First-principles data

1. α-quartz SiO2(10-10) surface with 7.6 vicinal Si-OH groups per nm², etch step (*O)3Si(OH) + H2O(g) + H2O(g) → (*O)2Si(OH)2 + *OH + H2O(g) (H2O breaking the Si-O back bond, with a second H2O as the proton's relay), periodic slab with a lateral area of 1.31 nm²: transition-state theory on HSE06-D3(BJ)//r2SCAN+rVV10 (remark: r2SCAN+rVV10 missed its lab check on barriers; a lower path may exist; the products lie above the transition state) log10 of the rate constant in s⁻¹ for reaction from the adsorbed state at 25 °C -29.7, log10 of the rate constant in s⁻¹ for reaction from the adsorbed state at 250 °C -11.7, log10 of the rate constant in s⁻¹ for reaction from the adsorbed state at 600 °C -2.0